{"compound": "gaseous HF⁺", "system": "doublet, cation of: hydrogen fluoride", "method": "ωB97X-D3(BJ)", "Hirshfeld charge on F [e]": 0.55, "Hirshfeld charge on H [e]": 0.45, "F Hirshfeld spin population": 0.98, "H Hirshfeld spin population": 0.02}